Computed values

According to GFN1-xTB (tight binding), In7P5As2 (I-4m2) (+4.5% biaxial strain in the (100) plane, other dimensions held) has an elastic strain energy of 43.76 meV atom⁻¹ and an average in-plane stress (σxx + σyy)/2 (tensile > 0) of 5.229 GPa.
At the DFT-r2SCAN level, Rb2SCl4Br2 (I4/mmm) shows a hole effective mass (harmonic mean over directions) of 1.484 mₑ, a G_VRH of 8.60 GPa, a Young's modulus (Voigt–Reuss–Hill average) of 21.70 GPa, a stiffness matrix element C11 of 27.38 GPa and a stiffness matrix element C12 of 6.83 GPa.
According to DFT-r2SCAN, intermetallic Ta5WMn4 (P4/mmm) (at 3 GPa) has a volume strain εV of -1.162 %.
According to DFT-r2SCAN, KMg2F5 (Immm) has an atomic volume of 11.5 Å³ per atom.
According to PET-OMAD-S (machine-learned potential), Mg2Ti4CN (P-3m1) has an E_form of -0.80 eV atom⁻¹.
According to DFT-HSE06, Ga4AlBAs6 (P3m1) (on the lattice of Ga4AlBP6) has a calculated minimum direct energy gap of 0.981 eV.
At the DFT-r2SCAN level, NiCr2SnO6 (R3) (+1.5% biaxial strain in the (11-20) plane) shows a lattice strain perpendicular to the (11-20) planes of -1.275 %.
At the LDA+SOC level, ordered TiP0.5Sb0.5 (P63/mmc) (+2% uniaxial strain along [11-20], other dimensions held) shows a mean density of states in a window of roughly ±0.2 eV centred on EF of 0.354 states/eV per atom, an elastic strain energy of 4.421 meV atom⁻¹ and a uniaxial stress σ (positive in tension) of 3.984 GPa.